Within PBEsol, the (110) facet of Zr2CN (space group P4/mmm) (9.2 Å film) is found to have an average nearest-neighbor distance of 2.222 Å, an extent of the slab's atomic coordinates along the surface normal of 6.996 Å and a separation of the closest pair of atoms of 2.125 Å.
The (010) facet of AuCuSn2 intermetallic (space group Imm2) (5.2 Å film) was studied in PBEsol, where its average nearest-neighbor distance equals 2.647 Å, its extent of the slab's atomic coordinates along the surface normal equals 4.768 Å and its separation of the closest pair of atoms equals 2.437 Å.
The (010) facet of FeAsCl (space group Pmn21) (5.7 Å film) was studied in PBEsol (remark: doubtful), where its average nearest-neighbor distance equals 2.178 Å, its extent of the slab's atomic coordinates along the surface normal equals 4.759 Å and its separation of the closest pair of atoms equals 2.170 Å.
The (10-10) facet of yttrium indium nitride YIn2N3 (space group P-3m1) (8.9 Å film) was studied in PBE, where its average nearest-neighbor distance equals 2.228 Å, its extent of the slab's atomic coordinates along the surface normal equals 7.477 Å and its separation of the closest pair of atoms equals 2.154 Å.
A 2D sheet of PtZr3SeS7 was studied in r²SCAN, where its average nearest-neighbor distance equals 2.485 Å, its height difference Δz between the highest and lowest atoms equals 3.081 Å, its lattice constant a equals 7.280 Å, its lattice constant b equals 12.53 Å, its mean nearest-neighbour (NN) distance of platinum for a coordination number of 6 equals 2.466 Å and its mean nearest-neighbour (NN) distance of zirconium for a coordination number of 6 equals 2.583 Å.
Within PBEsol, the (110) facet of AgCuIn4 intermetallic (space group Cmme) (7.0 Å film) is found to have an average nearest-neighbor distance of 2.723 Å, an extent of the slab's atomic coordinates along the surface normal of 6.054 Å and a separation of the closest pair of atoms of 2.460 Å.
Within PBEsol, the (100) surface of YAgTe2 (space group P-421m) (10.4 Å film) is found to have an average nearest-neighbor distance of 2.798 Å, an extent of the slab's atomic coordinates along the surface normal of 10.44 Å and a separation of the closest pair of atoms of 2.681 Å.
The (11-20) facet of CoFe intermetallic (space group R-3m) (6.3 Å film) was studied in PBE, where its average nearest-neighbor distance equals 2.429 Å, its extent of the slab's atomic coordinates along the surface normal equals 5.035 Å and its separation of the closest pair of atoms equals 2.363 Å.